Simulation summary

Task: estimate the PBEsol result for Si: the Si(001) surface with 2 Br and 2 Si added, structure 12007f.
Answer: E<sub>rel</sub> (start = 0) -0.42 eV